Sc4AsSbBi2 (P2/m) was studied in r2SCAN, where its DOS near EF (about ±0.2 eV) equals 0.159 states/eV per atom.